| Formula | Space group | System | Functional | Result | experimental value |
|---|---|---|---|---|---|
| PdPtGeSi | Pm, no. 6 | - | r²SCAN | ΔEf -0.5 eV per atom | - |
| spinel cobalt gallate | - | - | PBE+U | ΔEf -2.0 eV per atom | - |
| InAlN2 | P-6m2 | at 4 GPa | GGA-PBE | average electron effective mass 0.14 m₀ | - |
| NiRu | P4/mmm, no. 123 | on the lattice of NiFe | WC | density of electronic states g(E) within roughly 0.2 eV on either side of the Fermi level 1.249 states/eV per atom; mean carrier speed at the Fermi energy 3.955 10⁵ m/s; largest local spin magnetic moment μ_spin 0.000 Bohr magnetons | - |
| CdBi₂Se₄ | - | sheet | GGA-PBEsol | VBM depth below vacuum 5.7 eV | - |
| BaMg2P2 | P-3m1 | - | r²SCAN | hole conductivity effective mass (directional harmonic mean) 0.374 m₀ | - |
| germanium diselenide | I4̄2d, no. 122 | - | GLLB-SC | calculated band-gap energy 2.8 eV | GeSe2 (amorphous): optical gap 2.2 eV (optical absorption) |
| HfTa₂ZrSi₄ | Pmm2, no. 25 | +1% biaxial strain in the (001) plane | GGA-PBE | density of electronic states g(E) within roughly 0.2 eV on either side of the Fermi level 0.439 states/eV per atom; average in-plane stress (tensile positive) 2.083 GPa | - |